DFT results

We ran r2SCAN meta-GGA on Al2Ca2BaGe2 (Immm) and found that its plasma frequency is 2.49 eV, its r.m.s. Fermi speed is 4.83 ×10⁵ m/s, its bulk resistivity × electron mean free path is 39.1 ×10⁻¹⁶ Ω m², its minimum plasma frequency is 0.88 eV, its maximum Drude plasma frequency is 3.38 eV and its product of resistivity and electron mean free path along the most favourable axis is 21.8 ×10⁻¹⁶ Ω m². When Ba2Zn3In4Sn (P-4m2) is calculated with r2SCAN meta-GGA, the Fermi-level DOS including spin-orbit effects is 0.37 per eV per atom. We ran r2SCAN meta-GGA on Mn2BaC2 (I4/mmm) and found that its magnetization M is 0.0 μB per atom. We ran HSE06 hybrid DFT on YbRh(CO3)2 (P-1) and found that its computed band gap is 0.0 eV. When Ta3NiB7 (Cmcm) is calculated with r2SCAN meta-GGA, the formation energy is -0.6 eV atom⁻¹. We ran r2SCAN+rVV10 on Rb2PuSbTe4 (P2/m) and found that its V/N is 38 Å³/atom. We ran r2SCAN+rVV10 on YbN3O9 (P2_1/c) and found that its mean Bader charge on ytterbium atoms is 2.23 e, its mean Bader charge on nitrogen atoms is 0.90 e and its mean Bader charge on oxygen atoms is -0.55 e. We ran r2SCAN+rVV10 on AgSrBrCl2 (P2_1/m) and found that its electron mass parallel to the b-axis is 0.35 m0, its electron effective mass along a direction 18° from the reciprocal axis c* is 0.53 m0 and its electron effective mass m_e* at 18° from a is 0.67 m0. When Co2Zr9P4 (P4/mbm) is calculated with r2SCAN meta-GGA, the shear modulus μ is 86.3 GPa, the Young's modulus E is 215 GPa, the Poisson ratio is 0.25, the crystal density is 6.57 g/cm^3, the bulk modulus (K) is 143 GPa and the Ranganathan–Ostoja-Starzewski anisotropy index is 0.25. We ran r2SCAN meta-GGA on AuIr3Ca2Ge4 (P-4m2) and found that its V/N is 19 Å³/atom. When GaAu2La (P6_3/mmc) is calculated with r2SCAN meta-GGA, the volume-normalized absorption cross section of a small nanosphere in water (400–700 nm) is 23 μm²/μm³ and the volume-normalized absorption cross section of a small nanosphere in water (700–1350 nm) is 7.9 μm²/μm³. We ran r2SCAN meta-GGA on GaIr5Ti6 (C2/m) and found that its mean Bader charge on titanium atoms is 1.46 e, its mean Bader charge on iridium atoms is -1.68 e and its mean Bader charge on gallium atoms is -0.37 e. We ran r2SCAN meta-GGA on Ir2FeMn (P4/mmm) and found that its Fe–Ir nearest-neighbor distance is 2.64 Å and its Mn–Ir nearest-neighbor distance is 2.64 Å. We ran r2SCAN meta-GGA on Ce2Al3Ge4 (Cmce) and found that its formation energy is -0.5 eV atom⁻¹. We ran r2SCAN+rVV10 on YbCaI4 (P2/m) and found that its b-axis hole mass m_h,b is 28 m0. When Ga2Cu7Ca3 (R-3m) is calculated with r2SCAN meta-GGA, the ⟨V_Bader⟩(Ca) is 13.6 Å3, the ⟨V_Bader⟩(Cu) is 17.6 Å3 and the ⟨V_Bader⟩(Ga) is 16.7 Å3. We ran r2SCAN meta-GGA on CuAu-type GaInP2 and found that its hole eff. mass (ab plane) is 0.36 m0 and its hole mass parallel to the c-axis is 0.48 m0. We ran r2SCAN+rVV10 on Bi2SnLa4Te (I-4m2) and found that its plasma frequency is 1.45 eV, its r.m.s. Fermi speed is 4.33 ×10⁵ m/s, its bulk resistivity × electron mean free path is 106 ×10⁻¹⁶ Ω m², its minimum plasma frequency is 1.45 eV, its maximum Drude plasma frequency is 1.46 eV and its product of resistivity and electron mean free path along the most favourable axis is 102 ×10⁻¹⁶ Ω m². We ran r2SCAN meta-GGA on FeMn3Nb2 (P6_3/mmc) and found that its elastic stiffness constant C11 is 273 GPa, its elastic stiffness constant C12 is 80.5 GPa, its elastic stiffness constant C13 is 77.5 GPa, its elastic stiffness constant C33 is 245 GPa and its elastic stiffness constant C44 is 101 GPa. When C12H32CuLi2O18 (P1) is calculated with r2SCAN+rVV10, the Cu 3d electron count per atom (filled states) is 9.3, the occupied Cu 3d band center relative to the valence band maximum is -2.01 eV, the H 1s electron count per atom (filled states) is 0.5, the occupied H 1s band center relative to the valence band maximum is -7.00 eV, the C 2p electron count per atom (filled states) is 2.4 and the occupied C 2p band center relative to the valence band maximum is -6.33 eV. When ZnRhBa3 (Pmmn) is calculated with r2SCAN+rVV10, the computed band gap is 0.0 eV. When CsAtF2 (R-3m) is calculated with r2SCAN meta-GGA, the first-order pressure coefficient of the electronic gap is -60.8 meV/GPa, the computed band gap volume deformation potential is 0.83 eV, the computed volume deformation potential of the minimum direct band gap is 0.72 eV and the bulk modulus (K) is 13.6 GPa. We ran r2SCAN meta-GGA on LaGdIn6 (P4/mmm) and found that its Gd quadrupolar coupling constant C_Q (absolute value) is 71.4 MHz and its Gd NQR frequency ν_NQR (highest line) is 35.8 MHz. When AgPd4La2P3 (P-4m2) is calculated with r2SCAN meta-GGA, the plasma frequency is 3.43 eV, the r.m.s. Fermi speed is 4.49 ×10⁵ m/s, the bulk resistivity × electron mean free path is 20.0 ×10⁻¹⁶ Ω m², the minimum plasma frequency is 2.38 eV, the maximum Drude plasma frequency is 3.85 eV and the product of resistivity and electron mean free path along the most favourable axis is 16.4 ×10⁻¹⁶ Ω m². When Ca2Rh5Ge4 (Fmmm) is calculated with r2SCAN meta-GGA, the unscreened Drude plasma frequency ħω_p is 3.89 eV, the minimum unscreened plasma energy over polarizations is 1.99 eV, the position of the lowest plasmon resonance is 16.92 eV, the −ε_1/ε_2 at 633 nm is 0.18, the α_s (opaque sample) is 44 % and the luminous transmittance T_lum for a 10 nm thin film is 35 %. We ran r2SCAN meta-GGA on AlNb4Sb2 (I4/mcm) and found that its unscreened Drude plasma frequency ħω_p is 2.24 eV, its minimum unscreened plasma energy over polarizations is 1.32 eV, its position of the lowest plasmon resonance is 19.18 eV, its α_s (opaque sample) is 46 %, its luminous transmittance T_lum for a 10 nm thin film is 19 % and its hyperbolic bandwidth is 0.00 eV. We ran r2SCAN meta-GGA on GaPtDy (Pnma) and found that its principal component of the electric field gradient at the gallium site is 8.18 ×10²¹ V/m², its Ga quadrupolar asymmetry parameter η_Q is 0.14, its Ga quadrupolar coupling constant C_Q (absolute value) is 33.8 MHz and its Ga NQR frequency ν_NQR (highest line) is 17.0 MHz. We ran r2SCAN meta-GGA on CuNiNb (P-6m2) and found that its Nb 4d electron count per atom (filled states) is 4.5, its centroid of the occupied Nb 4d PDOS (E_F = 0) is -2.41 eV, its Ni 3d electron count per atom (filled states) is 8.8, its centroid of the occupied Ni 3d PDOS (E_F = 0) is -1.77 eV, its Cu 3d electron count per atom (filled states) is 9.6 and its centroid of the occupied Cu 3d PDOS (E_F = 0) is -3.28 eV. We ran r2SCAN meta-GGA on Hg6Ge2O7 (C2/m) and found that its distance to the convex hull is 0.0 meV per atom, its cohesive energy (E_coh) is 2.95 eV atom⁻¹, its crystal density is 8.92 g/cm^3 and its heat of formation with spin-orbit effects included is -0.917 eV atom⁻¹. We ran r2SCAN shifted to the HSE06 gap + SOC on TlAgTeBr6 (P312) and found that its refractive index in the long-wavelength limit is 2.35, its electronic dielectric constant is 5.51, its index of refraction at 589 nm is 2.68, its long-wavelength refractive-index anisotropy is 0.020, its Δn(589 nm) is 0.066 and its direct absorption onset at α = 1 μm⁻¹ is 2.29 eV. We ran r2SCAN meta-GGA on PdNiLa2P2 (P-6m2) and found that its reflectivity at 450 nm is 35 %, its reflectivity at 550 nm is 46 %, its reflectivity at 633 nm is 40 % and its reflectivity at 650 nm is 40 %. We ran r2SCAN meta-GGA on Li4TlBiO6 (C2) and found that its principal component of the electric field gradient at the thallium site is 9.27 ×10²¹ V/m², its Tl quadrupolar asymmetry parameter η_Q is 0.22, its principal component of the electric field gradient at the bismuth site is -5.39 ×10²¹ V/m², its Bi quadrupolar asymmetry parameter η_Q is 0.27, its Bi quadrupolar coupling constant C_Q (absolute value) is 55.0 MHz and its Bi NQR frequency ν_NQR (highest line) is 9.11 MHz.